DFT results

We ran transition-state theory on HSE06-D3(BJ)//r2SCAN+rVV10 on the reaction Cl* + RuO4 → RuO4Cl* (bound by one of its O in the place of that Cl) on Cl-covered m-HfO2(-111) (terminal: 2.3 nm⁻², bridging: 6.9 nm⁻²) (1.31 nm² surface unit cell, gas-phase pressure of 10 Pa) (remark: r2SCAN+rVV10 missed its lab check on sticking probabilities; includes the strain of a crowded layer; the product can fall back, so it assumes a further step that takes 1 s) and found that its log10(r_net / s⁻¹) per site at 150 °C, competing reactions neglected is -20.7, its log10(r_net / s⁻¹) per site at 250 °C, competing reactions neglected is -19.1, its log10(r_net / s⁻¹) per site at 350 °C, competing reactions neglected is -18.0 and its log10(r_net / s⁻¹) per site at 450 °C, competing reactions neglected is -17.1.

We ran transition-state theory on r2SCAN+rVV10 on the reaction Mo(PhEt)2 → Mo(PhEt)* + PhEt* (Mo(PhEt)2 = bis(ethylbenzene)molybdenum) on bare Cu(111) surface (1.48 nm² surface unit cell, gas-phase pressure of 10 Pa) (remark: this method missed its lab check on sticking probabilities; a by-product's leaving isn't counted; a structure isn't fully relaxed; crowded by its periodic images; the adsorbed molecule is an ion; the path was followed in a higher electronic state; the product can fall back, so it assumes a further step that takes 1 s; the saddle covers only part of the step) and found that its log10(r_net / s⁻¹) per site at 150 °C, competing reactions neglected is -3.6, its log10(r_net / s⁻¹) per site at 250 °C, competing reactions neglected is -0.5, its log10(r_net / s⁻¹) per site at 350 °C, competing reactions neglected is -0.2 and its log10(r_net / s⁻¹) per site at 450 °C, competing reactions neglected is -1.7.

When the reaction O-H* + Ru(EtCp)2 → O-Ru(EtCp)* + EtCpH (Ru(EtCp)2 = bis(ethylcyclopentadienyl)ruthenium) at a full inhibitor layer of 3-hexyne (bound by hexyne + H* → C6H11*; 3.1 per nm²) on TiN(111) covered by a complete O layer continuing the N sublattice, with H on one third of the O atoms (1.62 nm² surface unit cell, gas-phase pressure of 10 Pa) is calculated with transition-state theory on r2SCAN+rVV10 (remark: not checked against measurements; from a constrained structure, not a true saddle; the final products' energy is unknown; with estimated vibrations), the log10(r_net / s⁻¹) per site at 150 °C, competing reactions neglected is -55.7, the log10(r_net / s⁻¹) per site at 250 °C, competing reactions neglected is -45.2 and the log10(r_net / s⁻¹) per site at 350 °C, competing reactions neglected is -38.1.

We ran transition-state theory on r2SCAN+rVV10 on the reaction [C6H6N]* + WF6 → F* + [C6H6N]WF5* at a full inhibitor layer of aniline (bound by aniline → C6H6N* + ½ H2; 2.7 per nm²) on bare W(110) surface (1.48 nm² surface unit cell, gas-phase pressure of 10 Pa) (remark: not checked against measurements; from a constrained structure, not a true saddle; the adsorbed precursor is ionized, so this holds only at about one per cell; the product can fall back, so it assumes a further step that takes 1 s; with estimated vibrations) and found that its log10(r_net / s⁻¹) per site at 250 °C, competing reactions neglected is -4.0, its log10(r_net / s⁻¹) per site at 400 °C, competing reactions neglected is -5.9 and its log10(r_net / s⁻¹) per site at 550 °C, competing reactions neglected is -7.1.